Simulation summary

β-Mn-type Ag<sub>2</sub>Pd<sub>3</sub>S, (100) facet | r²SCAN (remark: on (100), nearest to Pd) | energy barrier for H<sub>2</sub> dissociation from the molecularly adsorbed state (r²SCAN): 0.01 eV | r2SCAN transition-state energy for H<sub>2</sub> dissociation: -0.60 eV | r2SCAN dissociative adsorption energy of H<sub>2</sub> (adjacent fragments): -1.16 eV